{"formula": "reaction RuO(dmpd)* → Ru(dmpd)* + O* on Ru(10-11)", "case": "dmpd: 2,4-dimethylpentadienyl", "xc": "non-spin-polarized r2SCAN+rVV10//rev-vdW-DF2", "remark": "the same calculation in rev-vdW-DF2 missed its lab check; these minima needn't be the lowest", "forward barrier from the local minimum just before the transition state [eV]": 0.043, "reverse barrier from the local minimum just after the transition state [eV]": 0.157}